[r2SCAN+rVV10 and r2SCAN] Ag2HgI4 (I-4) (remark: signs depend on the cell's orientation): piezoelectric coefficient e14 = 0.33 C/m², piezoelectric coefficient e15 = 0.04 C/m², piezoelectric coefficient e31 = 0.01 C/m², piezoelectric coefficient e36 = 0.31 C/m²
[r2SCAN+U and HSE06] monoclinic SrLaMnTaO6 (No. 7) (remark: signs depend on the cell's orientation): piezoelectric coefficient e31 = 0.03 C/m², piezoelectric coefficient e32 = -0.18 C/m², piezoelectric coefficient e33 = -0.36 C/m², piezoelectric coefficient e35 = -0.02 C/m²
[r2SCAN] orthorhombic BeSnN2 (No. 33) (remark: signs depend on the cell's orientation): piezoelectric coefficient e15 = 0.28 C/m², piezoelectric coefficient e24 = 0.19 C/m², piezoelectric coefficient e31 = 0.30 C/m², piezoelectric coefficient e32 = 0.50 C/m², piezoelectric coefficient e33 = -0.93 C/m²
[r2SCAN] orthorhombic InAlN2 (No. 26) (remark: signs depend on the cell's orientation): piezoelectric coefficient e15 = 0.41 C/m², piezoelectric coefficient e24 = 0.42 C/m², piezoelectric coefficient e31 = 0.56 C/m², piezoelectric coefficient e32 = 0.61 C/m², piezoelectric coefficient e33 = -1.17 C/m²